Computed values

Calculations on the etch step (*O)3SiF + HCl(g) → (*O)2SiClF + *OH (HCl breaking the Si-O back bond) on α-cristobalite SiO$_2$(101) with 4.9 × 10¹⁴ NH$_2$ cm⁻² (1.63 nm² slab model) with transition-state theory on HSE06-D3(BJ)//r2SCAN+rVV10 with a CCSD(T) cluster correction (remark: r2SCAN+rVV10 missed its lab check on barriers; the surface is metastable, as it has a lower form) yield a log10 of the reaction rate per free site in s⁻¹ from the gas phase at 1 Torr and 25 °C of -21.1, a log10 of the reaction rate per free site in s⁻¹ from the gas phase at 1 Torr and 250 °C of -11.1 and a log10 of the reaction rate per free site in s⁻¹ from the gas phase at 1 Torr and 600 °C of -5.7.